First-principles data

Ba$_2$OsIr$_3$B$_4$ [P-4m2, No. 115] by r2SCAN → bulk modulus 106 GPa
HfNb$_5$Mo$_6$ [P4/mmm, No. 123] by r2SCAN → logarithmic moment ω$_{log}$ of the Eliashberg spectral function at the r2SCAN level 15.8 meV, defect-free London length λ$_L$ with the r2SCAN functional 45 nm, coherence length ξ of the defect-free superconductor calculated with the r2SCAN functional 105 nm, relative width of the superconducting gap distribution on the Fermi surface (r2SCAN functional) 80 %, λ⟨ω²⟩ (r2SCAN) 238 meV²
Rh$_3$Ge$_2$ [Cmcm, No. 63] by PBEsol → average volume per atom 14.4 Å3/atom
Mg$_2$ScS$_3$ [P-3m1, No. 164] by r²SCAN+rVV10, for the best-conducting or the mean polarisation (remark: above a zero of ε1 at 1.38 eV that is too damped to count) → lowest plasmon energy ħω_p (highest-conductivity or averaged polarization) 18.89 eV
MgRhIn [I4mm] by r2SCAN → heat of formation -0.43 eV/atom
TaRu7 [P-6m2] by the Boltzmann equation for a metal (r²SCAN, scaled by Ziman's formula, with PBEsol's spin-orbit correction) → ρ$_{ph}$(77 K) from Ziman's formula (r2SCAN, with any SOC correction) 3.20 μΩ-cm
Ca$_4$ZrN$_3$ [P2$_1$/m, No. 11] by r2SCAN → mass density 3.15 g/cm³, E$_{compound}$ − E$_{competing}$ phases 47 meV per atom, cohesive energy of the solid 4.72 eV/atom, DOS at the Fermi level 0.31 per eV per atom
Li2CuGaF6 [Pnnm] by r²SCAN+D4 → heat of formation -2.65 eV/atom